Crystal, Symmetry, System, Method, Result
body-centered tetragonal In, -, -, PBE, density of states N(E) averaged over approximately EF ± 0.4 eV 0.451 states/eV per atom
Zr2Si, I4/mcm, "(101)-oriented surface, 10.3 Å slab", PBE, density of states N(E) averaged over approximately EF ± 0.2 eV 0.781 states/eV per atom
Si2CGe, P3m1, "neutral Si vacancy (V_Si) (site 2 of 4), 32 atoms per supercell", PBEsol, largest host-atom relaxation distance 0.512 Å
TaTe4, P4/mcc, "(110)-oriented surface, 18.4 Å slab", PBEsol, E_vac − EF 4.09 eV